DFT results

r2SCAN+rVV10 run on lone ruthenium atom on cobalt (0001) carrying 25% of a monolayer of oxygen (remark: this method missed its lab check on metal adatoms; functionals disagree on its spin; the added element's arrangement is assumed) finished: Eb of the adatom relative to the free atom (negative = bound) = -4.661 eV
B2GP-PLYP-D3(BJ)//ωB97X-D3(BJ) run on gaseous WCl2(NH2)⁺, triplet, cation of: amidodichlorotungsten (remark: the singlet is spin-contaminated, so the true gap may differ much; a ground state's spin is unsure) finished: Eel(S = 0) − Eel(S = 1) = 0.09 eV
CCSD(T)//ωB97X-D3(BJ) run on the gas-phase dissociative electron attachment e⁻ + NOI → NO + I⁻ (remark: not checked against measurements) finished: reaction threshold energy from thermochemistry at 0 K = -2.34 eV
scalar-relativistic Hartree-Fock run on isolated system of one neutral selenium atom and one neutral lanthanum atom, lowest-energy state found, with respect to the isolated atoms (remark: not checked against measurements) finished: pair potential V(r) at r = 2.2 Å = -1.712 eV
PBEsol run on Hf3AlN [Cmcm], r2SCAN structure, axes a < c < b finished: vF (Fermi-surface average) = 4.64 ×10⁵ m/s
RPBE//rev-vdW-DF2 run on reaction Co(tmeda)* → Co(CH3N(CH3)CH2CHN(CH3)CH3)* + H* on Al/Co-terminated CoAl(110), tmeda: tetramethylethylenediamine (remark: may include the slab's own magnetism; the barrier may be too low, as DFT didn't follow the whole path) finished: barrier height from the adsorbed reactant to the transition state = 1.29 eV
r2SCAN run on non-crystalline In–Ga–Zn oxide with [In]:[Ga]:[Zn] = 10:1:1, In atom (bonded to 5 O; to 6 O without the defect; 3.15 Å from the defect) at interstitial H (charge -1; as H on metal; nearest metals In at 1.8 Å, In at 2.1 Å, In at 2.9 Å, In at 2.9 Å and In at 3.2 Å) (remark: such values missed their lab check, which had only other elements; a learned potential made the glass; usually not the lowest form at this charge) finished: C_Q (e²qQ/h) of ¹¹⁵In = 108 MHz, η (EFG) = 0.64
r2SCAN run on a-InGaZnO₄ at a low density of 5.53 g/cm³, O atom (bonded to 3 In and 1 Zn; 3.23 Å from the defect) at an O vacancy (charge 0; the missing O was bonded to 2 In and 1 Zn; nearest metals In at 1.6 Å, In at 1.9 Å, Zn at 3.4 Å, Zn at 3.4 Å and Zn at 3.5 Å) (remark: not checked against measurements; a learned potential made the glass; with the core hole its sign may differ) finished: initial-state O 1s core-level binding energy shift relative to the O average in the defect-free film = -0.08 eV, O 1s binding energy shift in the initial-state approximation, relative to the same atom without the defect = 0.12 eV
HSE06 on r2SCAN+rVV10 geometries run on Hf₀.₅Zr₀.₅O₂, tetragonal, S.G. P42/nmc, 6.25% of cation sites occupied by Si, εxx = εyy = -1% referred to the polar phase's (111) plane, this phase's own lowest-energy orientation, one SQS realization, Hf₁₅Zr₁₅Si₂O₆₄ (remark: the same calculation in r2SCAN+rVV10 missed its lab check; the tetragonal cell is distorted, and is tetragonal only on average) finished: energy referenced to the polar Pca21 film = -42.3 meV per formula unit
HSE06 run on wurtzite GaN [P63mc], Ge on N's site, charge +1, spin 1, about C3v symmetry, nucleus: Ga with 3 N at 1.90 to 1.92 Å and 1 Ge at 2.35 Å, 2.35 Å from the atom with the most spin, mean of 3 alike finished: ⁶⁹Ga quadrupole coupling constant = 39.7 MHz, quadrupole asymmetry parameter = 0.21, spin-up minus spin-down electron count in the atom's Voronoi cell = 0.135 electrons, PAW-sphere s spin population of the atom = 0.004 electrons, Np↑ − Np↓ in the atom's PAW sphere = 0.071 electrons, Nd↑ − Nd↓ in the atom's PAW sphere = 0.023 electrons
transition-state theory on r2SCAN+rVV10 run on clean (0001) surface of ruthenium, reaction HfCp(NMe2)3 → C11H22HfN3* + H* (by C-H scission; HfCp(NMe2)3 = (cyclopentadienyl)tris(dimethylamido)hafnium) at a full inhibitor layer of 1-hexyne (bound by BuCCH → C6H9* + ½ H2; 6.3 per nm²), less one molecule per cell,, 1.57 nm² slab cell, gas phase at 10 Pa (remark: not checked against measurements; from a constrained structure, not a true saddle; with estimated vibrations) finished: Arrhenius activation energy of the reaction from the adsorbed state at 250 °C = 4.67 eV, log10 A (s⁻¹), reaction from the adsorbed state, 250 °C = 8.4, log10(k/s⁻¹) from the adsorbed state at 250 °C = -36.6, log10 of the reaction probability at 250 °C = -51.1
r2SCAN run on zincblende BAs, interstitial H complexed with interstitial H (Hᵢ–Hᵢ), most favourable atomic arrangement for each defect charge (remark: not checked against measurements) finished: defect relaxation volume for q = 0 = 11.7 Å³, strain derivative of the formation energy in charge state 0 under tensile biaxial strain in the (001) plane = -158 meV/%, minimum ∂E_form/∂ε over orientations, uniaxial tension along [110] with lateral relaxation, charge state 0 = -112 meV/%, highest slope of formation energy vs. tensile strain among defect orientations, uniaxial stress along [110], charge 0 = -43 meV/%